the gas-phase EI fragmentation pathway TiCl3(O2CH) + e⁻ → TiCl2(O2CH) + Cl⁺ + 2e⁻ was studied in PBE0-D3(BJ)//ωB97X-D3(BJ) (remark: not checked against measurements), where its thermochemical threshold at 0 K equals 16.17 eV.
Si at the coherent interface of Rh(111) with Ru(0001) (one solute atom per 0.75 nm², matched at 1:1 surface cells, rotated by 0°, Ru strained by -0.6% and -0.6%) was studied in DFT (r2SCAN) (remark: this method missed its lab check; an idealized interface, with no sites tried inside the Ru; the host has moments that may be an artifact; the conductor would break within itself first), where its Rice-Wang change in work of separation per solute atom, solute on the Ru fracture surface (negative if embrittling) equals 0.40 eV and its change in work of separation per area for cleavage that leaves the solute on ruthenium equals 0.09 J/m2.
Within ωB97M-V//ωB97X-D3(BJ), the gas-phase reaction HF + SiCl(OSiH3)3 → HCl + SiF(OSiH3)3 (second reactant: a molecular model of a chloride; surface modeled: silica) is found to have a transmission coefficient κ (Eckart tunneling, highest TS, 100 °C) of 1, a transmission coefficient κ (Eckart tunneling, highest TS, 200 °C) of 1, a transmission coefficient κ (Eckart tunneling, highest TS, 300 °C) of 1 and a transmission coefficient κ (Eckart tunneling, highest TS, 400 °C) of 1.
Within DFT (r2SCAN), 4H-SiC (space group P6₃mc) in which B replaces 2.08% of the C atoms (1.0×10²¹ cm⁻³) (dopants: neutral and periodic, site: quasi-cubic, neighbors: 4 Si, lattice: undoped r2SCAN, site symmetry: 3m, SOC: off) (remark: not checked against measurements; another form is close in energy, and other methods may prefer it) is found to have an energy difference between the valence band edge and the Fermi level (Ev − EF) of 0.105 eV and a conduction band minimum relative to the Fermi level of 2.576 eV.
Within HSE06-D3(BJ)//r2SCAN+rVV10, the reaction O-[C3H9Si]* + Ru(EtCp)2 → O-Ru(EtCp)* + [C3H9Si]EtCp (Ru(EtCp)2 = bis(ethylcyclopentadienyl)ruthenium) at a full inhibitor layer of (dimethylamino)trimethylsilane (bound by SiMe3(NMe2) + H* → SiC3H9* + C2H7N; 2.5 per nm²), less one molecule per cell, on α-cristobalite SiO2(101) with 4.9 Q³ silanols per nm² (1.63 nm² periodic slab model) (remark: not checked against measurements; a higher saddle may lie on the way; from a constrained structure, not a true saddle) is found to have an ETS relative to the separated reactants of 2.98 eV and an activation energy Ea referenced to the adsorbed state of 3.86 eV.
A Ge atom (bonded to 2 Si at 2.33 to 2.37 Å and 2 Ge at 2.39 to 2.42 Å; 1.9 Å into the Si0.5Ge0.5 from the Si0.5Ge0.5/SiO2 interface at the channel's lower face) in a stack of HfO2/SiO2 on Si0.5Ge0.5(001) strained to Si was studied in HSE06 ΔSCF (remark: atoms' shifts narrowly missed their lab check; one small model of the interface; the alloy is an ordered stand-in), where its core-level shift (CLS) of Ge 2p from its mean binding energy at interior sites of the Si0.5Ge0.5 equals -0.18 eV.
Within r2SCAN+rVV10, vacancy-compensated Y-doped Pca2₁ ZrO2, Y on 6.25% of cation sites and vacancies on 1.56% of O sites ((001) film, +2% biaxial strain, Zr30Y2O63 SQS cell, homogeneous polarization switching with polar and spacer layers interchanged) (remark: not checked against measurements; the path passes a structure below both polar states; the band's highest image may be no saddle) is found to have an activation barrier for ferroelectric switching of 14.2 meV per formula unit.
wurtzite AlN with Ca on 16.7% of the cation sites and Zr on 16.7% of the cation sites ((0001) film at +1% biaxial strain, one quasi-random Al32Ca8Zr8N48 cell) was studied in DFT (PBEsol) (remark: not checked against measurements), where its a-axis lattice constant equals 3.343 Å and its unit-cell parameter c equals 5.077 Å.
Within r2SCAN+rVV10, the reaction HfCl4 → HfCl3* + Cl* at a full inhibitor layer of aniline (bound by aniline + OH* → C6H6N* + H2O; 4.3 per nm²), less one molecule per cell, on a-InGaZnO4 with a surface OH coverage of 6.9 per nm² (1.16 nm² periodic slab model) (remark: not checked against measurements; from a constrained structure, not a true saddle; one patch of a glass that a learned potential made; the slab has a lower form) is found to have an ETS relative to the separated reactants of -0.57 eV, an activation energy Ea referenced to the adsorbed state of 0.69 eV and an increase in TS energy caused by the inhibitor, relative to the uninhibited surface, each at its best site of 1.28 eV.
Within transition-state theory on optB88-vdW//r2SCAN+rVV10, the reaction Ru(tmm)(CO)3 → Ru(tmm)(CO)2* + CO* (Ru(tmm)(CO)3 = tricarbonyl(trimethylenemethane)ruthenium) at a full inhibitor layer of pyridine (bound by pyridine → C5H4N* + ½ H2; 4.5 per nm²) on bare TiN(100) (1.78 nm² cell, gas at 10 Pa) (remark: not checked against measurements; an unconfirmed saddle; its electronic state is in doubt; the top may be a constrained point on the way into the layer; with estimated vibrations) is found to have an Arrhenius activation energy Ea with the adsorbed state as initial state, T = 250 °C of 1.64 eV, a log10 of the surface reaction rate constant relative to the adsorbed state, k in s⁻¹, T = 250 °C of -4.5, a base-10 logarithm of the reverse rate coefficient in s⁻¹ at 250 °C of 7.8 and a log10 of the forward turnover frequency in s⁻¹ at 250 °C, neglecting the reverse reaction of -13.8.
cleavage of the SeH–Cl bond in gas-phase SeHCl was studied in ωB97M-V//ωB97X-D3(BJ) (remark: not checked against measurements), where its bond dissociation energy (BDE) at 0 K equals 2.50 eV.
Within hybrid DFT (HSE06), a vacancy of Ga next to interstitial F in wurtzite GaN [P63mc] (charge -1, spin 1/2, about C1 symmetry, nucleus: N with 4 Ga at 1.94 to 1.96 Å, 2.92 Å from the atom with the most spin) is found to have a ¹⁴N A-tensor eigenvalue of smallest magnitude of 3.72 MHz, an intermediate-magnitude principal value of the ¹⁴N hyperfine tensor of 3.73 MHz, a ¹⁴N hyperfine A-tensor eigenvalue with the largest absolute value of 10.0 MHz and a core-polarization contribution to the ¹⁴N isotropic hyperfine coupling constant of -1.95 MHz.